{"compound": "CsH₂P", "space_group": "Cm", "method": "r2SCAN", "average P-site bond length (2 nearest neighbors) [Å]": 1.431}
{"compound": "NaPS2", "space_group": "C2/c", "method": "PBEsol", "average P-site bond length (2 nearest neighbors) [Å]": 2.129}